PBEsol gives W solute atom at the [001] symmetric tilt Σ5 (210) grain boundary in face-centred cubic Cu (solute coverage of one atom per 0.86 nm²) (remark: only its sign in r2SCAN was checked against measurements) an effect of solute on work of separation, per solute atom, Rice-Wang (positive = cohesion-enhancing, negative = embrittling), ground-state solute site on either fracture surface of -0.10 eV.
r2SCAN predicts that Ru_Si at the Σ11 (113)[11̄0] symmetric tilt grain boundary in CaF2-type CoSi₂ (solute coverage of one atom per 0.94 nm²) (remark: not checked against measurements; the host has moments that may be an artifact; the fracture surfaces are metastable) has a Rice-Wang change in cleavage work per impurity atom (negative when embrittling), impurity left in place on cleavage of 0.72 eV, a change in work of separation per unit area (solute left in its as-cleaved position) of 0.12 J/m² and a surface segregation energy from a substitutional site in bulk CoSi₂, solute left at its as-cleaved site (negative if bound) of -0.28 eV.
r2SCAN predicts that P substituting for Ni at the Σ5 (210)[001] symmetric tilt grain boundary in CsCl-type NiAl (one solute atom per 0.73 nm²) (remark: not checked against measurements; the host has moments that may be an artifact) has an effect of solute on work of separation, per solute atom, Rice-Wang (positive = cohesion-enhancing, negative = embrittling), ground-state solute site on either fracture surface of -2.24 eV, a solute-induced change in work of separation, with the solute at its most stable site on either fracture surface of -0.49 J/m² and an energy to transfer the solute from a substitutional site in bulk NiAl to its most stable site on either fracture surface of -3.73 eV.
r2SCAN gives a Ti_Al substitutional defect at the Σ3 (112)[11̄0] symmetric tilt GB in Al₃Sc (L1_2) (solute coverage of one atom per 1.64 nm²) (remark: not checked against measurements; the host has moments that may be an artifact; the cut leaves faces that lie above the crystal's plain ones) a Rice-Wang change in cleavage work per impurity atom (negative when embrittling), impurity left in place on cleavage of 1.02 eV, a change in work of separation per unit area (solute left in its as-cleaved position) of 0.10 J/m² and a surface segregation energy from a substitutional site in bulk Al₃Sc, solute left at its as-cleaved site (negative if bound) of -0.23 eV.